First-principles data

Crystal, Space group, Functional, Average Y Bader charge [e], Average N Bader charge [e], Average S Bader charge [e]
N2S3Y4, C2/c, DFT (r2SCAN), 2.01, -1.84, -1.45